single Cu adatom on Cu(100) with a 3:1 Cu:Ag mixed surface layer | transition-state theory on RPBE with r2SCAN+rVV10's prefactor (remark: not checked against measurements; the added element's arrangement is assumed; the prefactor is assumed, and may be tenfold off) | rate per path of exchange with a surface atom (25 °C): 150000 s⁻¹ | rate per path of exchange with a surface atom (100 °C): 4.8e+06 s⁻¹ | rate per path of exchange with a surface atom (250 °C): 2.6e+08 s⁻¹ | rate per path of exchange with a surface atom (400 °C): 2.3e+09 s⁻¹
single Mo adatom on Mo(110) with a 3:1 Mo:Cr mixed surface layer | transition-state theory on PBEsol (remark: not checked against measurements; the added element's arrangement is assumed; the prefactor is assumed, and may be tenfold off) | rate per path of exchange with a surface atom (25 °C): 1.5e-15 s⁻¹ | rate per path of exchange with a surface atom (100 °C): 4.3e-10 s⁻¹ | rate per path of exchange with a surface atom (250 °C): 0.00070 s⁻¹ | rate per path of exchange with a surface atom (400 °C): 2.0 s⁻¹
a single Cu adatom on W(110) with Pd in a quarter of its top layer | transition-state theory on PBEsol with r2SCAN+rVV10's prefactor (remark: not checked against measurements; the added element's arrangement is assumed; the prefactor is assumed, and may be tenfold off) | rate per path of exchange with a surface atom (25 °C): 20 s⁻¹ | rate per path of exchange with a surface atom (100 °C): 3200 s⁻¹ | rate per path of exchange with a surface atom (250 °C): 1e+06 s⁻¹ | rate per path of exchange with a surface atom (400 °C): 2.6e+07 s⁻¹